| compound | symmetry | theory | remark | ΔE_mix vs. P21/c NiCl2 and P21/c NiBr2 [meV atom⁻¹] |
|---|---|---|---|---|
| ordered NiBr0.5Cl1.5 | P1 | rVV10 | doubtful: it relaxed to a cell whose proportions differ from the given one's by over 8% | 2.052 |